Computed values

ordered MgTe0.8S0.2 (P3m1, No. 156), 300 K by r2SCAN+rVV10 → median free path (heat carriers) 55 nm, median speed (heat carriers) 1.7 km/s, median lifetime (heat carriers) 29 ps
CdSe (P6_3/m, No. 176), 300 K by r2SCAN+rVV10 → median free path (heat carriers) 18 nm, median speed (heat carriers) 1.2 km/s, median lifetime (heat carriers) 13 ps
ZnHfN2 (P3m1, No. 156), 600 K by r²SCAN → median free path (heat carriers) 13 nm, median speed (heat carriers) 3.0 km/s, median lifetime (heat carriers) 3.7 ps
Ca5In2Sb6 (Pbam, No. 55), 300 K by r2SCAN+rVV10 → median free path (heat carriers) 20 nm, median speed (heat carriers) 1.8 km/s, median lifetime (heat carriers) 11 ps
Zn3MnSe4 (P-43m, No. 215), 300 K by r²SCAN → median free path (heat carriers) 150 nm, median speed (heat carriers) 2.2 km/s, median lifetime (heat carriers) 54 ps
PdTi2S6 (P-1, No. 2), 600 K by r2SCAN+rVV10 → median free path (heat carriers) 13 nm, median speed (heat carriers) 2.8 km/s, median lifetime (heat carriers) 4.2 ps
K2BaTa2O7 (I4/mmm), at 300 K by r²SCAN → median free path (heat carriers) 14 nm, median speed (heat carriers) 2.6 km/s, median lifetime (heat carriers) 5.3 ps
Mg2Ga2SeS4 (P-3m1, No. 164), 600 K by r2SCAN+rVV10 → median free path (heat carriers) 20 nm, median speed (heat carriers) 2.6 km/s, median lifetime (heat carriers) 6.9 ps